Simulation summary

Formula & Case & Theory & Remark & Core-level Y 3d binding-energy shift (relative to Y on Ca's site at charge +1) [eV] \\
\hline
α-CaF2 & calcium-site yttrium next to a native fluorine interstitial, charge 0, atom: Y with 9 F at 2.27 to 2.37 Å, part of the defect & HSE06 ΔSCF on r2SCAN geometries & such values missed their lab check, which had only other elements & -0.64 \\